According to B3LYP-D4/C-PCM, the Si(GeH₃)₃-H cluster modelling SiGe, with its Si-H bond oxidized by H₂O₂ + NH₃ in aqueous solution (3 further explicit waters, etchant at 1 mol/L, its parts already together, multistep oxidation) (remark: this method missed its lab check) has a rise in G at 25 °C evaluated between the same two points as the ωB97M-V barrier of 111.0 kJ mol⁻¹. At the B3LYP-D4/C-PCM level, the aqueous cleavage of the Ge-Ge bond of GeH2(GeH3)-GeH3 (a cluster model of germanium) by F⁻ (2 further explicit waters, etchant at 1 mol/L, direct path with no adduct) (remark: this method missed its lab check; ωB97M-V's barriers for Ge and SiGe are far above those from measured etch rates) shows a rise in G at 25 °C evaluated between the same two points as the ωB97M-V barrier of 152.0 kJ mol⁻¹. According to B3LYP-D4/C-PCM, aqueous-phase Si–Sb bond cleavage of SiF₃–SbH₂ by the OH⁻ anion (cluster model of Si doped with Sb) (3 further explicit waters, etchant at 1 mol/L, associative path) (remark: this method missed its lab check) has a rise in G at 25 °C evaluated between the same two points as the ωB97M-V barrier of 29.4 kJ mol⁻¹. At the B3LYP-D4/C-PCM level, the aqueous cleavage of the Si-N bond of Si(NH2)3-NHSiH3 (a cluster model of silicon nitride) by water (helped by H3PO4) (3 further explicit waters, etchant at 1 mol/L, associative path) (remark: this method missed its lab check; probably overstates the barrier, as another protonated group would leave first; a lower path may exist; ωB97M-V's Si-N barriers are far below those from measured etch rates) shows a rise in G at 25 °C evaluated between the same two points as the ωB97M-V barrier of 33.3 kJ mol⁻¹. According to B3LYP-D4/C-PCM, the aqueous cleavage of the Si-O bond of Si(OH)3-OAs(OH)2 (a cluster model of arsenic-doped oxide) by H3PO4 with H3O⁺ (3 further explicit waters, etchant at 1 mol/L, its parts already together, associative path) (remark: this method missed its lab check) has a rise in G at 25 °C evaluated between the same two points as the ωB97M-V barrier of 40.1 kJ mol⁻¹. At the B3LYP-D4/C-PCM level, the breaking of the Si-N bond by H₂F₃⁻(aq) in SiN_x modeled as the cluster Si(NHSiH₃)(OH)₂-NHSiH₃ (3 further explicit waters, etchant at 1 mol/L, associative path) (remark: this method missed its lab check; ωB97M-V's Si-N barriers are far below those from measured etch rates) shows a rise in G at 25 °C evaluated between the same two points as the ωB97M-V barrier of 53.1 kJ mol⁻¹. According to B3LYP-D4/C-PCM, the aqueous scission of the silicon–nitrogen bond in Si(CH₂SiH₃)(OH)₂-NHSiH₃ (a molecular model for SiCN) by H₃PO₄ in the presence of H₃O⁺ (3 further explicit waters, etchant at 1 mol/L, its parts already together, associative path) (remark: this method missed its lab check; ωB97M-V's Si-N barriers are far below those from measured etch rates) has a rise in G at 25 °C evaluated between the same two points as the ωB97M-V barrier of 31.3 kJ mol⁻¹. According to B3LYP-D4/C-PCM, aqueous Si–Si bond cleavage in Si(SiH₃)₂(OH)-SiH₃ (a cluster model of silicon) by H2O with the assistance of NH₃ (3 further explicit waters, etchant at 1 mol/L, direct path with no adduct) (remark: this method missed its lab check) has a rise in G at 25 °C evaluated between the same two points as the ωB97M-V barrier of 77.3 kJ mol⁻¹. At the B3LYP-D4/C-PCM level, the aqueous cleavage of the Si-Si bond of SiH-Si at a corner of a ten-atom cage cut from silicon and capped with H, as on a (111) face (a cluster model of silicon) by NH2O⁻ (3 further explicit waters, etchant at 1 mol/L, associative path) (remark: this method missed its lab check) shows a rise in G at 25 °C evaluated between the same two points as the ωB97M-V barrier of 87.8 kJ mol⁻¹. At the B3LYP-D4/C-PCM level, Si-H oxidation in Si(SiH₃)₃-H by H₂O₂ with HF in water (Si cluster model) (3 further explicit waters, etchant at 1 mol/L, its parts already together, one-step oxidation) (remark: this method missed its lab check) shows a rise in G at 25 °C evaluated between the same two points as the ωB97M-V barrier of 135.8 kJ mol⁻¹.